{"formula": "HfPdSi", "case": "(001) film, approximately 11 Å thick, with Pb on the outermost Si sites", "xc": "PBEsol", "density of states N(E) averaged over approximately EF ± 0.2 eV [states/eV per atom]": 0.537}
{"formula": "CN2Ti3(001) slab", "sg": "I4/mmm, tetragonal", "case": "19.1 Å slab", "xc": "r2SCAN+rVV10", "density of states N(E) averaged over approximately EF ± 0.2 eV [states/eV per atom]": 0.339}
{"formula": "GeNi", "case": "(001) film, approximately 9 Å thick, with Si on the outermost Ge sites", "xc": "PBEsol", "remark": "doubtful", "density of states N(E) averaged over approximately EF ± 0.2 eV [states/eV per atom]": 0.512}
{"formula": "PdNb2S3Se3", "sg": "Cm", "xc": "PBE+D3(BJ)", "density of states N(E) averaged over approximately EF ± 0.2 eV [states/eV per atom]": 0.175}
{"formula": "Co2Cu2Ni(001) slab", "sg": "Immm, orthorhombic", "case": "6.2 Å slab", "xc": "r2SCAN", "density of states N(E) averaged over approximately EF ± 0.2 eV [states/eV per atom]": 0.959, "spin polarisation in the vicinity of the Fermi level [%]": -69.66, "maximum atom-resolved spin moment [μ_B]": 2.027}
{"formula": "In", "case": "(111) film, thickness ≈ 10 Å", "xc": "PBE", "remark": "doubtful", "density of states N(E) averaged over approximately EF ± 0.2 eV [states/eV per atom]": 0.379}
{"formula": "CoSn2(101) slab", "sg": "I4/mcm, tetragonal", "case": "6.2 Å slab", "xc": "PBE", "density of states N(E) averaged over approximately EF ± 0.2 eV [states/eV per atom]": 0.808}
{"formula": "monoclinic CoGe", "sg": "C2/m", "xc": "RPBE", "density of states N(E) averaged over approximately EF ± 0.2 eV [states/eV per atom]": 0.580}
{"formula": "CaV2As2", "sg": "P-3m1", "case": "(11-20) surface, 5.9 Å film", "xc": "PBEsol", "density of states N(E) averaged over approximately EF ± 0.2 eV [states/eV per atom]": 0.692}
{"formula": "CoRh", "case": "(001) film, ~8 Å thick ({10-11} of the parent hexagonal lattice), outermost Co replaced by Pt", "xc": "PBEsol", "density of states N(E) averaged over approximately EF ± 0.2 eV [states/eV per atom]": 1.331, "spin polarisation in the vicinity of the Fermi level [%]": -6.55, "maximum atom-resolved spin moment [μ_B]": 1.891}
{"formula": "AuCu2Ni6Sn3(10-10) slab", "sg": "P-3m1, trigonal", "case": "10.9 Å slab", "xc": "PBE", "density of states N(E) averaged over approximately EF ± 0.2 eV [states/eV per atom]": 0.620}
{"formula": "CoIrRu(100) slab", "sg": "Imm2, orthorhombic", "case": "6.7 Å slab", "xc": "PBE", "density of states N(E) averaged over approximately EF ± 0.2 eV [states/eV per atom]": 1.410, "spin polarisation in the vicinity of the Fermi level [%]": -3.99, "maximum atom-resolved spin moment [μ_B]": 1.653}